Simulation summary

Ru(10-10) with one Ru atom 4.6 Å below the surface replaced by Co | rev-vdW-DF2 (remark: a lower magnetic state may have been missed) | height of Co above the clean surface's top atoms: -4.61 Å | displacement of Co from the lattice site: 0.02 Å | distance from Co to the nearest Ru: 2.62 Å | Bader charge of Co: 0.07 e | largest displacement of a host atom: 0.04 Å
ordered Hf0.5Zr0.5O2 [Pc], missing O atom paired with Mg at the Hf position, polar orthorhombic phase, Hf and Zr in alternate (001) planes, charge +1, spin 1/2, on the O site with 2 Hf and 1 Zr at a mean 2.11 Å, about C1 symmetry, nucleus: Mg with 6 O at 2.06 to 2.31 Å, part of the defect, 2.21 Å from the atom with the most spin | r²SCAN on HSE06 geometries (remark: this charge is never the stable one) | quadrupole coupling eQVzz/h of ²⁵Mg: -9.11 MHz | net spin on the atom (in its Voronoi cell): -0.004 electrons
α-Al2O3, Fe interstitial, net spin 0 μB at charge +2 and 1 μB at charge +1, in a metastable form at charge +1 | r²SCAN (remark: the spin is unsure; a lower electronic state was found; such energies were too low in their lab check) | vertical emission energy if radiative (electron capture at charge +2): 1.32 eV | vertical photoionization energy (electron release from charge +1): 4.47 eV | vertical emission energy if radiative (hole capture at charge +1): 2.68 eV | vertical photoionization energy (hole release from charge +2): 5.83 eV
SiH2Cl2* → SiHCl2* + H* on Ni/Si-terminated NiSi(111) with 2.6 preadsorbed PF3 per nm², 1.16 nm² cell | harmonic transition-state theory on r²SCAN+rVV10//rev-vdW-DF2 (remark: the same calculation in rev-vdW-DF2 missed its lab check on clean surfaces' barriers; the barrier may be too high, as the path starts above the reactants' lowest state; the layer rearranges into a higher form than its reference, and a lower one may exist) | log10 of the forward rate constant in s⁻¹ (200 °C): 5.9 | log10 of the forward rate constant in s⁻¹ (300 °C): 7.0 | log10 of the forward rate constant in s⁻¹ (400 °C): 7.7 | log10 of the backward rate constant in s⁻¹ (300 °C, per site at unit coverages): -5.7 | log10 of the reaction probability per collision from the gas (300 °C, if the layer doesn't block it): -5.8
bilayer of GaSe-type Ga2SSe (S-Ga-Ga-Se from the bottom) on HfS2 sliding from AbC AccA to AbC BaaB stacking, sites lettered from the bottom, anions in capitals, strained to a common lattice | optB86b-vdW (remark: not checked against measurements; sensitive to the choice of valence shells) | interlayer binding energy (in AbC AccA stacking): 20.08 meV/Å² | sliding barrier (out of AbC AccA stacking): 18.28 meV per unit cell | sliding barrier per area (out of AbC AccA stacking): 1.586 meV/Å² | sliding barrier (out of AbC BaaB stacking): 8.40 meV per unit cell | peak interlayer shear stress (out of AbC AccA stacking): 338 MPa
gaseous BH3(AsH3), name: (arsine)trihydridoboron | binary-encounter-Bethe (BEB) theory on G0W0 levels//ωB97X-D3(BJ) (remark: not checked against measurements) | electron-impact ionization rate coefficient (Maxwellian electrons, kT = 2 eV): 2e-16 m³/s | electron-impact ionization rate coefficient (Maxwellian electrons, kT = 3 eV): 1.9e-15 m³/s | electron-impact ionization rate coefficient (Maxwellian electrons, kT = 5 eV): 1.3e-14 m³/s | electron-impact ionization rate coefficient (Maxwellian electrons, kT = 10 eV): 6.7e-14 m³/s
polar Pca2_1 Hf0.5Zr0.5O2(001) slab between the Ti faces of two TiN(111) electrodes shorted together, 8 cation planes thick, ordered alloy, rock-salt TiN strained to fit the film, single domain, polarization counted from cubic fluorite, with Ga in place of all the outermost cations and 1/2 O removed for each outermost cation at its top interface, polarized toward the top interface, planes counted from the interface that the polarization points away from | r²SCAN+rVV10 (remark: not checked against measurements; an interface reacted) | mean cation Bader charge in cation plane 1: 2.23 e | mean cation Bader charge in cation plane 2: 2.67 e | mean cation Bader charge in cation plane 3: 2.67 e | mean cation Bader charge in cation plane 4: 2.67 e | mean cation Bader charge in cation plane 5: 2.67 e | mean cation Bader charge in cation plane 6: 2.67 e
amorphous gallium-zinc oxide (1:1 Ga:Zn), O atom (neighbours Ga at 1.83 Å (which has 4 O), Ga at 1.93 Å (4 O), Ga at 1.97 Å (4 O); 2.11 Å from the defect) at an O vacancy (charge +2; the missing O was bonded to 2 Ga and 1 Zn; nearest metals Ga at 1.8 Å, Zn at 2.5 Å, Ga at 2.6 Å, Ga at 2.7 Å and Ga at 3.4 Å) | r²SCAN ΔSCF (remark: not checked against measurements; a learned potential made the glass; includes a lasting rearrangement of the glass; without the cell's charged background, about 0.2 eV higher per unit of positive charge) | core-level O 1s binding-energy shift (relative to its element's mean in the defect-free film): 1.24 eV
B-Ta2O5, B at the O position, on the 8f site with 2 Ta neighbours at a mean 1.92 Å | r²SCAN with HSE06 band edges (remark: a charge may not be stable; the host's gap is unsure; the carriers probably lie mostly on the host's atoms) | transition level above valence band (-2/-3): 4.67 eV | transition level below conduction band (-2/-3): 0.07 eV
elementary step MoOCl4* → MoOCl3* + Cl* on the Si termination of Mo3Si(110) at 14.8 nm⁻² H precoverage, 1.35 nm² cell | RPBE//rev-vdW-DF2 (remark: the layer rearranges into a higher form than its reference, and a lower one may exist; it may split as it lands; the saddle has no imaginary mode on a rigid slab) | activation barrier from the adsorbed reactant: 0.13 eV
migration of the F atom deeper into TaSi2 at its Si-terminated (10-12) surface, the most weakly bound atom of an adsorbed layer of 4.9 F atoms/nm² (5 per cell), with the others left on the surface, from its most stable site on the surface to that up to 2.15 Å deep | r²SCAN+rVV10 on rescaled rev-vdW-DF2 geometries (remark: not checked against measurements) | overall barrier (without zero-point energy): 3.82 eV
Si(001)-2×1 with H termination, reaction Ga(CH3)3(g) + H* → Ga(CH3)2* + CH4(g) (exchange with a surface group; the two bonds swap partners) at a surface Ge atom next to Si, 2.36 nm² cell | transition-state theory on rev-vdW-DF2//r²SCAN+rVV10 (remark: not checked against measurements) | log10 of the rate constant of crossing the barrier in s⁻¹ (from the adsorbed state, 800 °C): 8.4 | log10 of the rate constant of crossing the barrier in s⁻¹ (from the adsorbed state, 1000 °C): 9.0
F_O in a-InGaZnO4, at an O site originally bonded to Ga at 1.92 Å, Zn at 2.00 Å, Ga at 2.11 Å, In at 2.25 Å | r²SCAN (remark: a learned potential made the glass; not checked against measurements; one site in one model) | Fermi level, counted upwards from the conduction band minimum, at which the ion takes two electrons and parts into a neutral O vacancy and a distant ion (charge +1): 1.09 eV
ZrO2/SiO2 (IL)/Si(001), Si atom (bonded to 1 O at 1.59 Å and 2 Si at 2.28 to 2.30 Å; 0.0 Å from the defect's centre; 1.0 Å into the Si from the Si/SiO2 interface at the channel's lower face) at a Si dangling bond (backed by two Si and one O) (charge +1; 1.0 Å into the Si from the Si/SiO2 interface at the channel's lower face) in a stack | HSE (remark: one small model of the interface) | intrinsic-atomic-orbital (IAO) charge of Si (ground state): 0.85 e
amorphous Ga-Zn oxide (Ga:Zn = 2:1), O atom (bonded to 2 Ga and 1 Zn; 3.67 Å from the defect) at interstitial H (charge -1; as a hydroxyl; nearest metals Ga at 2.4 Å, Ga at 2.5 Å, Ga at 2.6 Å, Ga at 2.8 Å and Zn at 3.0 Å) | r²SCAN (remark: such values missed their lab check; a learned potential made the glass; metals trap two of the electrons; includes a lasting rearrangement of the glass) | quadrupole coupling C_Q of ¹⁷O: 6.40 MHz | field-gradient asymmetry η: 0.43
clean Ge(100)-p(2×2) with buckled dimers, band of the skeletal bend at Ge bonded to three Ge and N (mixed with the motion of the slab's own bonds; torsion of CH3 bonded to N; one mode per cell) at the reacting site after the step SiMe3(NMe2) → SiMe3* + NMe2*, 1.3 nm² cell | GGA-PBEsol (remark: not checked against measurements; the product may have lower forms) | infrared intensity (per cell, field normal to the surface): 0.0 km/mol